DFT results

indium gallium zinc oxide [R3m], Zn-site Nb (Nb(Zn)), ordered model, charge +3 by hybrid DFT (HSE06) (remark: its small supercell probably lowers the symmetry) => shortest Nb–O distance around Nb (×3) 1.86 Å, harmonic niobium–oxygen stretch constant for the 3 closest oxygen atoms 22.1 eV/Å², separation between niobium and its 4th closest neighboring oxygen atom 1.88 Å, spring constant along the line from niobium to the 4th closest oxygen atom 18.2 eV/Å², separation between niobium and its 5th closest neighboring oxygen atom 2.33 Å, spring constant along the line from niobium to the 5th closest oxygen atom -0.5 eV/Å²